First-principles data

1. Fr2LiNbS4 [P-1]: r2SCAN+rVV10 NN Nb–S separation 2.26 Å, NN Li–S separation 2.43 Å, NN Fr–S separation 3.49 Å
2. orthorhombic WFeO3F2 [Cmcm]: r2SCAN+U NN W–O separation 1.75 Å, NN Fe–O separation 1.97 Å, NN W–F separation 2.12 Å
3. SrMg2NiF8 [Cmmm]: r2SCAN+U NN Mg–F separation 1.95 Å, NN Ni–F separation 2.00 Å, NN Sr–F separation 2.33 Å
4. hexagonal In9Fe2Sr [P6/mmm]: r2SCAN NN Fe–In separation 2.57 Å, NN Sr–In separation 3.80 Å
5. triclinic C7H9ClN4O [P-1]: r2SCAN+rVV10 NN H–N separation 1.03 Å, NN C–H separation 1.09 Å, NN C–O separation 1.24 Å, NN C–N separation 1.32 Å, dNN(C–C) 1.37 Å, NN H–Cl separation 2.06 Å
6. Na3Cu3As2 [R-3m]: r2SCAN NN Cu–As separation 2.35 Å, NN Na–As separation 3.01 Å
7. trigonal VBaKF6 [P3m1]: r2SCAN+U NN V–F separation 1.94 Å, NN Ba–F separation 2.74 Å, NN K–F separation 2.82 Å
8. tetragonal CaSr3Ba12 [P4/mmm]: r2SCAN dNN(Ba–Ba) 4.32 Å, NN Ba–Ca separation 4.32 Å, NN Ba–Sr separation 4.38 Å
9. Li4Ba3Sn8 [C2/m]: r2SCAN NN Li–Sn separation 2.78 Å, dNN(Sn–Sn) 2.90 Å, NN Ba–Sn separation 3.58 Å
10. triclinic Np2KCl8 [P-1]: r2SCAN+U NN Np–Cl separation 2.74 Å, NN K–Cl separation 3.24 Å
11. Hf2ZrPd2Cu2As4 [Pm]: r2SCAN NN Cu–As separation 2.38 Å, NN Pd–As separation 2.49 Å, NN Hf–As separation 2.63 Å, NN Zr–As separation 2.73 Å
12. tetragonal Ga12ScY3 [P4/mmm]: r2SCAN dNN(Ga–Ga) 2.89 Å, NN Sc–Ga separation 2.89 Å, NN Y–Ga separation 2.97 Å
13. orthorhombic TiBaS3 [Pnma]: r2SCAN NN Ti–S separation 2.42 Å, NN Ba–S separation 3.15 Å
14. tetragonal GaPd6Ge [I-42m]: r2SCAN NN Pd–Ge separation 2.48 Å, NN Pd–Ga separation 2.53 Å
15. triclinic SnCu2BaSeS3 [P1]: r2SCAN+rVV10 NN Cu–S separation 2.21 Å, NN Cu–Se separation 2.35 Å, NN Sn–S separation 2.42 Å, NN Ba–S separation 3.26 Å
16. Sc6Ag5Sn [Immm]: r2SCAN NN Sc–Ag separation 2.92 Å, NN Sc–Sn separation 3.01 Å
17. orthorhombic CaSr2Ba [Pmm2]: r2SCAN NN Sr–Ca separation 4.17 Å, NN Ba–Sr separation 4.19 Å
18. monoclinic AgSr2Ge2 [C2/m]: r2SCAN dNN(Ge–Ge) 2.44 Å, NN Ag–Ge separation 2.68 Å, NN Sr–Ge separation 3.25 Å
19. Sr2Ir2Al [C2/c]: r2SCAN NN Ir–Al separation 2.54 Å, NN Sr–Ir separation 3.11 Å
20. NaSr2CeF8 [I-4m2]: r2SCAN+U NN Ce–F separation 2.41 Å, NN Sr–F separation 2.49 Å, NN Na–F separation 2.50 Å
21. tetragonal PbSrTe2 [P4/mmm]: r2SCAN+rVV10 NN Pb–Te separation 3.29 Å, NN Sr–Te separation 3.29 Å
22. trigonal Zn6RhMg2 [P-3m1]: r2SCAN dNN(Zn–Zn) 2.51 Å, NN Rh–Zn separation 2.56 Å, NN Mg–Zn separation 2.95 Å
23. monoclinic TcGaCa2O6 [P2_1/c]: r2SCAN NN Tc–O separation 1.95 Å, NN Ga–O separation 1.96 Å, NN Ca–O separation 2.33 Å
24. Ti6MoCo5 [Immm]: r2SCAN NN Ti–Co separation 2.57 Å, NN Ti–Mo separation 2.62 Å